Within TASK, a near-interface oxygen vacancy at Al₂O₃/4H-SiC(0001) (C-face (0001̄) 4H-SiC/a-Al₂O₃ interface 2, site 5.3 Å into the Al₂O₃, bonded to 3 Al) (remark: one site in one model; a metastable level in HSE06; not converged with the cell's size; the same calculation in HSE06 missed its lab check) is found to have a thermodynamic transition level ε(+1/0) relative to the 4H-SiC valence band maximum of 1.72 eV.
the Si-for-C substitution in the near-interface region of SiO₂ on polar-oriented 4H-SiC (depth 0.4 Å in 4H-SiC from interface 2, C-face (0001̄) 4H-SiC/SiO₂, 4-fold Si-coordinated site) was studied in TASK (remark: one site in one model; the same calculation in HSE06 missed its lab check), where its thermodynamic transition level ε(+1/0) relative to the 4H-SiC valence band maximum equals 0.20 eV.